First-principles data

| formula | symmetry | system | method | average transverse strain [%] |
|---|---|---|---|---|
| rhombohedral CrTiCSi | R3m | uniaxial strain ε = -4.5% along [0001] | DFT (r2SCAN) | 1.754 |
| hexagonal Ti2Ga intermetallic | P6_3/mmc | uniaxial strain ε = -1% along [11-20] | DFT-PBE | 0.322 |
| tetragonal PbGeSi14 | P-42m | uniaxial strain ε = +1.6% along [001] | DFT-PBE | -0.432 |
| hexagonal Co3Ti3GeSi2 | P-6 | uniaxial strain ε = -2.4% along [1-100] | DFT (LDA) | 0.742 |